Calculated properties

Q: What does HSE06 give for As2O5 (diarsenic pentoxide) in Pnma, no. 62?
A: The calculated smallest valence-to-conduction band separation at the same k-point is 2.99 eV.

Task: estimate the r2SCAN result for YBCO-124 (Ba2YCu4O8).
Answer: magnetic moment 0.0 μB per atom